clean Ru(0001), reaction Ru(cymene)(chd) → C16H21Ru* + H* (by C-H scission; Ru(cymene)(chd) = (1,3-cyclohexadiene)(p-cymene)ruthenium) at a full inhibitor layer of aniline (bound by aniline → C6H6N* + ½ H2; 1.9 per nm²), less one molecule per cell,, lateral cell area 1.57 nm², under 10 Pa of gas by transition-state theory on r2SCAN+rVV10 (remark: not checked against measurements; a higher saddle may lie on the way; assumes that the H is carried off; crowded by its periodic images; with estimated vibrations) → log10 of the net rate per site in s⁻¹ at 150 °C, ignoring competing reactions 4.2, log10 of the net rate per site in s⁻¹ at 250 °C, ignoring competing reactions 4.1, log10 of the net rate per site in s⁻¹ at 350 °C, ignoring competing reactions 4.1
amorphous SiO2 with 4.1 OH/nm², reaction [C6H4N3]* + MoCl5 → Cl* + [C6H4N3]MoCl4 at a full inhibitor layer of benzotriazole (bound by benzotriazole + OH* → C6H4N3* + H2O; 2.1 per nm²), less one molecule per cell,, lateral cell area 1.45 nm², under 10 Pa of gas by transition-state theory on r2SCAN+rVV10 (remark: not checked against measurements; from a constrained structure, not a true saddle; one patch of a glass that a learned potential made; the reference layer relaxed to a lower form; the slab has a lower form; with estimated vibrations) → log10 of the net rate per site in s⁻¹ at 250 °C, ignoring competing reactions -9.9, log10 of the net rate per site in s⁻¹ at 400 °C, ignoring competing reactions -7.9, log10 of the net rate per site in s⁻¹ at 550 °C, ignoring competing reactions -6.6
amorphous Al2O3 with 7.2 OH/nm², reaction GeH4 → GeH3* + H*, lateral cell area 1.11 nm², under 10 Pa of gas by transition-state theory on HSE06-D3(BJ)//r2SCAN+rVV10 (remark: r2SCAN+rVV10 missed its lab check on sticking probabilities; includes a surface proton's move; one patch of a glass that a learned potential made; the product can fall back, so it assumes a further step that takes 1 s; the slab has a lower form; with estimated vibrations) → log10 of the net rate per site in s⁻¹ at 150 °C, ignoring competing reactions -20.8, log10 of the net rate per site in s⁻¹ at 250 °C, ignoring competing reactions -19.0, log10 of the net rate per site in s⁻¹ at 350 °C, ignoring competing reactions -17.8, log10 of the net rate per site in s⁻¹ at 450 °C, ignoring competing reactions -16.9
amorphous Si3N4 with 4.3 NH2 and 4.3 NH per 100 Å² of surface, reaction N-H* + Hf(NMe2)4 → N-Hf(NMe2)3* + HNMe2 (Hf(NMe2)4 = tetrakis(dimethylamido)hafnium) at a full inhibitor layer of hexafluoroacetylacetone (enol) (bound by Hhfac + NH2* → C5HO2F6* + NH3; 1.7 per nm²), lateral cell area 1.16 nm², under 10 Pa of gas by transition-state theory on HSE06-D3(BJ)//r2SCAN+rVV10 (remark: not checked against measurements; its edge-sharing tetrahedra may be unusually reactive; one patch of a glass that a learned potential made; the slab has a lower form; with estimated vibrations) → log10 of the net rate per site in s⁻¹ at 150 °C, ignoring competing reactions -26.0, log10 of the net rate per site in s⁻¹ at 250 °C, ignoring competing reactions -22.3, log10 of the net rate per site in s⁻¹ at 350 °C, ignoring competing reactions -19.8
TiN(111) with a full monolayer of O at the next-layer N lattice sites and 1/3 ML H bonded to O, reaction O-[C5H13O2Si]* + MoO2Cl2 → O-MoO2Cl* + [C5H13O2Si]Cl at a full inhibitor layer of trimethoxy(propyl)silane (bound by Si(nPr)(OMe)3 + H* → SiC5H13O2* + CH4O; 1.8 per nm²), lateral cell area 1.62 nm², under 10 Pa of gas by transition-state theory on r2SCAN+rVV10 (remark: not checked against measurements; a surface atom is drawn up, over an unknown barrier; from a constrained structure, not a true saddle; other bonds change too; the adsorbed precursor is ionized, so this holds only at about one per cell; with estimated vibrations) → log10 of the net rate per site in s⁻¹ at 250 °C, ignoring competing reactions -1.6, log10 of the net rate per site in s⁻¹ at 400 °C, ignoring competing reactions -1.2, log10 of the net rate per site in s⁻¹ at 550 °C, ignoring competing reactions -1.1
amorphous HfO2 with 6.7 OH/nm², reaction O-H* + Hf(NEtMe)4 → O-Hf(NEtMe)3* + HNEtMe (Hf(NEtMe)4 = tetrakis(ethylmethylamido)hafnium) at a full inhibitor layer of trimethoxy(propyl)silane (bound by Si(nPr)(OMe)3 + H* → SiC5H13O2* + CH4O; 2.5 per nm²), lateral cell area 1.19 nm², under 10 Pa of gas by transition-state theory on r2SCAN+rVV10 (remark: not checked against measurements; from a constrained structure, not a true saddle; one patch of a glass that a learned potential made; the final products' energy is unknown; with estimated vibrations) → log10 of the net rate per site in s⁻¹ at 150 °C, ignoring competing reactions -43.0, log10 of the net rate per site in s⁻¹ at 250 °C, ignoring competing reactions -36.2, log10 of the net rate per site in s⁻¹ at 350 °C, ignoring competing reactions -31.5
bare W(110), reaction HfCp2Cl2 → C10H9Cl2Hf* + H* (by C-H scission; HfCp2Cl2 = dichlorobis(cyclopentadienyl)hafnium) at a full inhibitor layer of acetic acid (bound by AcOH → C2H3O2* + ½ H2; 7.4 per nm²), less one molecule per cell,, 1.48 nm² cell, gas at 10 Pa by transition-state theory on rev-vdW-DF2//r2SCAN+rVV10 (remark: not checked against measurements; from a constrained structure, not a true saddle; its electronic state is in doubt; the final products' energy is unknown; with estimated vibrations) → log10 of the net rate per site in s⁻¹ at 150 °C, ignoring competing reactions -50.0, log10 of the net rate per site in s⁻¹ at 250 °C, ignoring competing reactions -40.8, log10 of the net rate per site in s⁻¹ at 350 °C, ignoring competing reactions -34.5
clean Cu(111), reaction RuO4 → RuO3* + O* at a full inhibitor layer of 2,2,6,6-tetramethyl-3,5-heptanedione (enol) (bound by Hthd → C11H19O2* + ½ H2; 1.3 per nm²), less one molecule per cell,, lateral cell area 1.48 nm², under 10 Pa of gas by transition-state theory on r2SCAN+rVV10 (remark: not checked against measurements; the inhibitors move aside, over an unknown barrier; the product can fall back, so it assumes a further step that takes 1 s; with estimated vibrations) → log10 of the net rate per site in s⁻¹ at 150 °C, ignoring competing reactions -6.1, log10 of the net rate per site in s⁻¹ at 250 °C, ignoring competing reactions -4.8, log10 of the net rate per site in s⁻¹ at 350 °C, ignoring competing reactions -3.9